Simulation summary

| crystal | symmetry | theory | result |
|---|---|---|---|
| SrZnI4 | I-42m | r2SCAN+rVV10 | net magnetization 0.00 μB/atom |
| KSn2SbTe4 | C2/m, no. 12 | r2SCAN | electronic part of the relative permittivity (ε_el) 21.26 |